compound, symmetry, system, method, theoretical electronic band gap [eV]
Ca2ScNbO6, P4/mmm, at 3 GPa, HSEsol, 2.6